First-principles data

1. clean Ru(0001), tetrakis(dimethylamido)hafnium adsorbed on a full inhibitor layer of (dimethylamino)dimethyl(octyl)silane (bound by SiMe2(nOct)(NMe2) → SiC12H28N* + ½ H2; 1.9 per nm²), less one molecule per cell,, simulation cell cross-section 1.57 nm²: r²SCAN+rVV10 (remark: a better pose may have been missed; the reference layer relaxed to a lower form) shortest adsorbate–surface H–Ru distance (H of the adsorbate, Ru of the surface) 2.08 Å, precursor Hf height above the top non-hydrogen atom of the undisturbed layer -0.2 Å, net QTAIM (Bader) charge of the adsorbed species 0.02 e